Al3GaGe2O10 (Pnn2, orthorhombic)
functional: r2SCAN meta-GGA
hole mass (harmonic mean over directions): 2.999 m_e
median energy of the optical transitions: 12.12 eV
energy of mixing from Ga2GeO5 and Al2GeO5 in the Pnnm structure: -0.033 meV/atom

Cs2BeO2 (C2/m, monoclinic), neutral point defect V(Cs) (5-fold site), 30-atom cell
functional: DFT (PBEsol)
calculated widest gap near the Fermi level: 2.714 eV
calculated gap between filled and empty levels: 0.000 eV

SrCuZn3 (C2/c), Ba substituting for Sr, 1 in 6
functional: r2SCAN meta-GGA
lattice constant a: 6.259 Å
lattice constant b: 10.10 Å
lattice constant c: 6.226 Å
mean distance from the doped site to its 17 nearest neighbours: 3.407 Å
change in volume per atom: 1.404 %

Au2Sb (P63/mmc, hexagonal), (11-20)-oriented surface, 6.2 Å film
functional: MS-PBEl
density of states within about 0.2 eV of the Fermi level: 0.551 states/eV per atom

RbNaTeBr6 (P312, trigonal), (11-20)-oriented surface, 11.0 Å film
functional: DFT (PBEsol)
mean distance to the nearest neighbour: 2.753 Å
distance between the film's outermost nuclei: 10.56 Å
shortest distance between two atoms: 2.542 Å

Pt7Ni4 (P-1, triclinic)
functional: BEEF-vdW
magnetic moment: 0.47 μB/atom

Zr3GeO8 (I-42m, tetragonal), point defect La(Zr) (4-fold site), 1 in 6
functional: DFT (PBEsol)
calculated widest gap near the Fermi level: 3.936 eV
calculated gap between filled and empty levels: 0.000 eV

Na5H4F (R-3m), neutral Li interstitial, 40-atom cell, from the pure elements
functional: DFT (PBEsol)
formation energy: 2.08 eV

RuFeRhGa (F-43m, cubic), (1 1 0)-oriented surface, 8.4 Å film
functional: SevenNet-0 (machine-learned potential)
surface energy: 1.74 J/m2

MnPd6Bi (P4/mmm, tetragonal), neutral point defect V(Pd) (next to 4 Bi and 8 Pd), 32-atom cell
functional: DFT (PBEsol)
density of states within about 0.4 eV of the Fermi level: 0.671 states/eV per atom
spin polarisation near the Fermi level: 9.55 %
net spin moment of the cell: 18.65 μB
largest spin moment on one atom: 3.996 μB

MgGeO3 (Cm)
functional: DFT (PBEsol)
shear modulus (Hill average): 57.36 GPa
Young's modulus (Hill average): 149.2 GPa
highest zone-centre vibration of the computed cell: 778.6 cm⁻¹
Poisson's ratio (Hill average): 0.300
longitudinal speed of sound in a polycrystal: 6.721 km/s
transverse speed of sound in a polycrystal: 3.591 km/s
observed: MgGeO3 (ilmenite structure, R-3): longitudinal speed of sound 7.97 km/s (polycrystal), transverse speed of sound 4.21 km/s (polycrystal)

InAlS3, point defect Cl(S) (site 1 of 3) in a sheet, 1 in 24
functional: r2SCAN meta-GGA
remark: doubtful
work function: 4.41 eV

TiTaNi2Al3Si (Pmm2, orthorhombic)
functional: r2SCAN meta-GGA
remark: doubtful: the cell and its end members may not have kept one structure
energy of mixing from TiTaNi2Al4 and TiTaNi2Si4 in the Pmm2 structure: -10.07 meV/atom

Ir2O2F3 (C2/c, monoclinic)
functional: DFT-LDA
density of states within about 0.4 eV of the Fermi level: 0.417 states/eV per atom

Ru2Al3 (I4/mmm, tetragonal), point defect Co(Ru), 1 in 10
functional: r2SCAN meta-GGA
density of states within about 0.4 eV of the Fermi level: 0.255 states/eV per atom

Ge6Si3C (Cm), Bi substituting for Ge (site 3 of 6), 1 in 18
functional: r2SCAN meta-GGA
density of states within about 0.4 eV of the Fermi level: 0.170 states/eV per atom

CrRh (P4/mmm, tetragonal), (1 1 0)-oriented surface, 7.4 Å film
functional: HISS
magnetic moment: 1.93 μB/atom

SrRhAl4Si2 (P4/mmm, tetragonal), point defect Hg(Al), 1 in 16
functional: mBEEF
remark: doubtful: it includes the strain energy of another functional's geometry
substitution energy: 1.06 eV

Ta5Rh (P4/mmm), Sn substituting for Ta (site 2 of 3), 1 in 20
functional: r2SCAN meta-GGA
lattice constant a: 3.265 Å
lattice constant c: 9.759 Å
mean distance from the doped site to its 14 nearest neighbours: 3.011 Å
change in volume per atom: 0.530 %

FeIr3 (Pm-3m, cubic)
functional: HSE06 hybrid DFT
remark: doubtful
largest spin moment on one atom: 3.638 μB

In2Ga2SeTe3 (P3m1), neutral Se vacancy, 32-atom cell
functional: rVV10
mean outward shift of the defect site's first shell of neighbours: 0.407 Å
largest shift of a host atom: 0.863 Å

PdIn (C2/m, monoclinic), neutral point defect Pd(In) (next to 5 In and 6 Pd), 30-atom cell, In-rich
functional: SG4
remark: doubtful: it includes the strain energy of another functional's geometry
formation energy: 2.19 eV

Sr6TiO8 (Fm-3m, cubic), point defect Sc(Sr), 1 in 12
functional: DFT (PBEsol)
lattice constant a: 9.900 Å
mean distance from the doped site to its 6 nearest neighbours: 2.347 Å
change in volume per atom: -1.639 %

ZrNb2Mo (P4/mmm, tetragonal), (1 1 0)-oriented surface, 4.6 Å film
functional: HSE06 hybrid DFT
calculated band gap: 0.00 eV